First-principles data

formula & symmetry & functional & result \\
\hline
trigonal Pt₂S₆V & P3̄m1, #164 & r²SCAN+rVV10 & electronic density of states near the Fermi level (within about 0.2 eV) 0.270 states/eV per atom; spin polarization around the Fermi energy 71.74 %; maximum spin magnetic moment on a single atom 1.389 μB \\
Ta2Pt2AlIn & P-4m2 & HSE06 & elastic stiffness coefficient c33 276.8 GPa; elastic stiffness coefficient c44 98.82 GPa; isotropic Poisson ratio (VRH) 0.300; speed of sound (longitudinal, polycrystalline) 4.812 km/s; polycrystalline shear wave velocity 2.573 km/s; elastic-constant Debye temperature TD 320.2 K \\